DFT results

crystal, space group, system, method, median energy of optical excitations [eV]
N, P63/mmc, under an applied pressure of 0.5 GPa, r2SCAN+D3(BJ), 11.90